Computed values

At the LDA on r²SCAN+rVV10 geometries level, an unsupported (111) nanosheet comprising 6 cationic layers of m-HfO₂ (P21/c) (bare, doped with 1 Al for Hf and 1 interstitial H per 49 Å² cell, dopants in the middle layers) (remark: not checked against measurements) shows a ΔE_sol(Al) (corundum + H₂O in, monoclinic HfO₂ out) of 0.982 eV per Al and an absolute change on doping in the vacuum-level difference between the two faces of 0.18 eV. At the one-shot HSE06 on r²SCAN+rVV10 orbitals and geometries level, a t-ZrO₂ (101) slab in vacuum (P42/nmc, 6 cation layers) (indexed on a 3.6 × 3.6 × 5.2 Å cell, with 2 H2O taken up on each face, doped with 1 Al for Zr and 1 interstitial H per 45 Å² cell, dopants in the outermost cation layer) (remark: not checked against measurements) shows a ΔE_sol(Al) (corundum + H₂O in, monoclinic ZrO₂ out) of -0.291 eV per Al.